Computed values

Within DFT-PBE, the (10-10) surface of C14 SrMg2 [P63/mmc] (5.6 Å film) is found to have an electron work function of 2.73 eV. CaAlBSnO6 [R3] was studied in PBE+D3(BJ), where its calculated E_gap equals 3.11 eV.